180° DW on (10-10) in wurtzite-type Al0.796La0.204N, inversion domain boundary of zigzag IDB* type, one randomly generated alloy arrangement with 216 sites | r²SCAN+rVV10 | mean bond length of Al (inside a domain): 1.932 Å | mean bond length of La (inside a domain): 2.404 Å | mean bond length of Al (at the wall): 1.916 Å | mean bond length of La (at the wall): 2.400 Å
Al-substituted anatase TiO2 with 2 Al on the Ti sublattice and 1 vacancy on the O sublattice per 8 f.u., lowest-energy configuration in the search, zero-stress geometry, symmetry P-1 | r²SCAN+rVV10 (remark: not checked against measurements; the anatase cell is partly reconstructed; a lower form of the anatase cell exists) | mean bond length of Al: 1.819 Å | shortest bond of Al: 1.778 Å | effective coordination number of Al: 4.8 | largest displacement of Al from its ideal site: 0.30 Å | mean bond length of Ti: 1.931 Å | shortest bond of Ti: 1.778 Å
perovskite cell of 4 SrTiO3 units with co-substitution of 1 Sr by La and 1 Ti by Al, most stable configuration found, (001)-oriented film, +1% in-plane biaxial strain, P1 symmetry | r²SCAN+rVV10 (remark: not checked against measurements; for one orientation of the dopants) | mean bond length of Al: 1.931 Å | shortest bond of Al: 1.914 Å | effective coordination number of Al: 6 | largest displacement of Al from its ideal site: 0.01 Å | largest displacement of O from its ideal site: 0.29 Å
(Al, F) co-doped rutile TiO2 with 1 Al replacing Ti and 1 F replacing O in 8 formula units, (101) epilayer commensurately strained on MoO2, most stable atomic arrangement identified, sp. gr. P1 | r²SCAN+rVV10 (remark: not checked against measurements; for one orientation of the dopants) | mean bond length of Al: 1.910 Å | shortest bond of Al: 1.870 Å | effective coordination number of Al: 5.8 | largest displacement of Al from its ideal site: 0.02 Å | mean bond length of Ti: 1.945 Å | shortest bond of Ti: 1.767 Å
rutile TiO2 with 2 Al_Ti and 1 V_O per 8-f.u. cell, lowest arrangement found, (110) film strained 50% of the way to the lattice of MoO2, space group Cm | r²SCAN+rVV10 (remark: not checked against measurements) | mean bond length of Al: 1.869 Å | shortest bond of Al: 1.767 Å | effective coordination number of Al: 5.2 | largest displacement of Al from its ideal site: 0.27 Å | mean bond length of Ti: 1.929 Å | shortest bond of Ti: 1.738 Å
rutile-phase TiO2 containing 4 Al and 4 Ta in place of Ti atoms per 8 formula units, lowest-energy configuration in the search, zero-stress geometry, symmetry P-421m | r²SCAN+rVV10 (remark: not checked against measurements) | mean bond length of Al: 1.920 Å | shortest bond of Al: 1.898 Å | effective coordination number of Al: 6 | largest displacement of Al from its ideal site: 0.00 Å | mean bond length of Ta: 1.974 Å | shortest bond of Ta: 1.913 Å
180° DW on (11-20) in wurtzite-type Al0.500Ga0.500N, a-plane (armchair) inversion domain boundary, one random occupation of 240 lattice sites | r²SCAN+rVV10 | mean bond length of Al (inside a domain): 1.891 Å | mean bond length of Ga (inside a domain): 1.943 Å | mean bond length of Al (at the wall): 1.884 Å | mean bond length of Ga (at the wall): 1.937 Å
rutile TiO2 with 2 Al_Ti and 1 V_O per 16-f.u. cell, lowest-energy arrangement considered, +2% biaxial epitaxial strain, (110) film, space group Cm, No. 8 | r²SCAN+rVV10 (remark: not checked against measurements; the rutile cell can't hold a distortion that may lower it; for one orientation of the dopants) | mean bond length of Al: 1.920 Å | shortest bond of Al: 1.878 Å | effective coordination number of Al: 5.9 | largest displacement of Al from its ideal site: 0.08 Å | mean bond length of Ti: 1.945 Å | shortest bond of Ti: 1.764 Å
180° DW on (11-20) in wurtzite-type AlN, armchair 180° wall, a-lattice strained biaxially by -3%, ⊥ P_s | r²SCAN+rVV10 | mean bond length of Al (inside a domain): 1.861 Å | mean bond length of Al (at the wall): 1.851 Å | mean bond length of Al (at the moving wall's transition state): 1.846 Å
perovskite cell of 8 CaTiO3 units with co-substitution of 3 Ca by Y and 3 Ti by Al, stress-free P1 structure, one SQS configuration | r²SCAN+rVV10 (remark: not checked against measurements) | mean bond length of Al: 1.914 Å | shortest bond of Al: 1.883 Å | effective coordination number of Al: 6 | largest displacement of Al from its ideal site: 0.03 Å | largest displacement of O from its ideal site: 0.60 Å
180° DW on (10-10) in wurtzite-type Al0.741Sc0.130Y0.130N, inversion domain boundary of zigzag IDB* type, one randomly generated alloy arrangement with 216 sites | r²SCAN+rVV10 | mean bond length of Al (inside a domain): 1.915 Å | mean bond length of Sc (inside a domain): 2.109 Å | mean bond length of Y (inside a domain): 2.230 Å | mean bond length of Al (at the wall): 1.906 Å | mean bond length of Sc (at the wall): 2.147 Å | mean bond length of Y (at the wall): 2.217 Å
180° DW on (11-20) in wurtzite-type Al0.750Mg0.125Ti0.125N, a-plane (armchair) inversion domain boundary, one random occupation of 240 lattice sites | r²SCAN+rVV10 | mean bond length of Al (inside a domain): 1.898 Å | mean bond length of Mg (inside a domain): 2.045 Å | mean bond length of Ti (inside a domain): 1.921 Å | mean bond length of Al (at the wall): 1.894 Å | mean bond length of Mg (at the wall): 2.035 Å | mean bond length of Ti (at the wall): 1.917 Å
180° DW on (10-10) in wurtzite-type Al0.574Zn0.213Ti0.213N, inversion domain boundary of zigzag IDB* type, one randomly generated alloy arrangement with 216 sites | r²SCAN+rVV10 | mean bond length of Al (inside a domain): 1.896 Å | mean bond length of Zn (inside a domain): 2.031 Å | mean bond length of Ti (inside a domain): 1.929 Å | mean bond length of Al (at the wall): 1.892 Å | mean bond length of Zn (at the wall): 2.036 Å | mean bond length of Ti (at the wall): 1.927 Å
perovskite cell of 8 SrTiO3 units with co-substitution of 1 Sr by Y and 1 Ti by Al, stress-free P1 structure, one SQS configuration | r²SCAN+rVV10 (remark: not checked against measurements) | mean bond length of Al: 1.925 Å | shortest bond of Al: 1.916 Å | effective coordination number of Al: 6 | largest displacement of Al from its ideal site: 0.04 Å | largest displacement of O from its ideal site: 0.47 Å
180° DW on (11-20) in wurtzite-type Al0.667Sc0.167Y0.167N, a-plane (armchair) inversion domain boundary, one random occupation of 240 lattice sites | r²SCAN+rVV10 | mean bond length of Al (inside a domain): 1.922 Å | mean bond length of Sc (inside a domain): 2.092 Å | mean bond length of Y (inside a domain): 2.268 Å | mean bond length of Al (at the wall): 1.916 Å | mean bond length of Sc (at the wall): 2.089 Å | mean bond length of Y (at the wall): 2.282 Å
rutile TiO2 with 2 Al for Ti and 1 O vacancy in 8 formula units, lowest arrangement found, (110) film strained 50% of the way to the lattice of RuO2, space group Cm | r²SCAN+rVV10 (remark: not checked against measurements) | mean bond length of Al: 1.881 Å | shortest bond of Al: 1.792 Å | effective coordination number of Al: 5.5 | largest displacement of Al from its ideal site: 0.30 Å | mean bond length of Ti: 1.933 Å | shortest bond of Ti: 1.763 Å
the 180° domain wall on (11-20) in wurtzite Al0.667Mg0.167Ti0.167N, the armchair inversion boundary, one random arrangement of 240 sites | r²SCAN+rVV10 | mean bond length of Al (inside a domain): 1.900 Å | mean bond length of Mg (inside a domain): 2.051 Å | mean bond length of Ti (inside a domain): 1.924 Å | mean bond length of Al (at the wall): 1.895 Å | mean bond length of Mg (at the wall): 2.044 Å | mean bond length of Ti (at the wall): 1.924 Å
180° DW on (10-10) in wurtzite-type Al0.500Zn0.250Ti0.250N, inversion domain boundary of zigzag IDB* type, one randomly generated alloy arrangement with 216 sites | r²SCAN+rVV10 | mean bond length of Al (inside a domain): 1.896 Å | mean bond length of Zn (inside a domain): 2.032 Å | mean bond length of Ti (inside a domain): 1.929 Å | mean bond length of Al (at the wall): 1.893 Å | mean bond length of Zn (at the wall): 2.027 Å | mean bond length of Ti (at the wall): 1.935 Å
180° DW on (10-10) in wurtzite-type Al0.500Mg0.250Si0.250N, inversion domain boundary of zigzag IDB* type, one randomly generated alloy arrangement with 216 sites | r²SCAN+rVV10 | mean bond length of Al (inside a domain): 1.896 Å | mean bond length of Mg (inside a domain): 2.034 Å | mean bond length of Si (inside a domain): 1.783 Å | mean bond length of Al (at the wall): 1.887 Å | mean bond length of Mg (at the wall): 2.035 Å | mean bond length of Si (at the wall): 1.775 Å
rutile TiO2 with 1 Ti replaced by Al and 1 interstitial hydrogen in a supercell of 8 formula units, most stable configuration found, (110)-oriented film, +2% in-plane biaxial strain, P1 symmetry | r²SCAN+rVV10 (remark: not checked against measurements) | mean bond length of Al: 1.935 Å | shortest bond of Al: 1.898 Å | effective coordination number of Al: 5.9 | largest displacement of Al from its ideal site: 0.04 Å | mean bond length of Ti: 1.951 Å | shortest bond of Ti: 1.828 Å
180° DW on (11-20) in wurtzite-type Al0.917Mg0.042Ti0.042N, a-plane (armchair) inversion domain boundary, one random occupation of 240 lattice sites | r²SCAN+rVV10 | mean bond length of Al (inside a domain): 1.892 Å | mean bond length of Mg (inside a domain): 2.032 Å | mean bond length of Ti (inside a domain): 1.919 Å | mean bond length of Al (at the wall): 1.885 Å | mean bond length of Mg (at the wall): 2.027 Å | mean bond length of Ti (at the wall): 1.916 Å
180° DW on (10-10) in wurtzite-type Al0.574Sc0.213Y0.213N, inversion domain boundary of zigzag IDB* type, one randomly generated alloy arrangement with 216 sites | r²SCAN+rVV10 | mean bond length of Al (inside a domain): 1.928 Å | mean bond length of Sc (inside a domain): 2.104 Å | mean bond length of Y (inside a domain): 2.267 Å | mean bond length of Al (at the wall): 1.923 Å | mean bond length of Sc (at the wall): 2.110 Å | mean bond length of Y (at the wall): 2.248 Å
180° DW on (10-10) in wurtzite-type Al0.741Zn0.130Hf0.130N, inversion domain boundary of zigzag IDB* type, one randomly generated alloy arrangement with 216 sites | r²SCAN+rVV10 | mean bond length of Al (inside a domain): 1.900 Å | mean bond length of Zn (inside a domain): 2.042 Å | mean bond length of Hf (inside a domain): 2.049 Å | mean bond length of Al (at the wall): 1.895 Å | mean bond length of Zn (at the wall): 2.033 Å | mean bond length of Hf (at the wall): 2.073 Å
rutile TiO2 with 2 Al_Ti and 1 V_O per 8-f.u. cell, lowest arrangement found, (101) film strained 50% of the way to the lattice of SnO2, space group P1 | r²SCAN+rVV10 (remark: not checked against measurements) | mean bond length of Al: 1.890 Å | shortest bond of Al: 1.780 Å | effective coordination number of Al: 5.4 | largest displacement of Al from its ideal site: 0.28 Å | mean bond length of Ti: 1.933 Å | shortest bond of Ti: 1.750 Å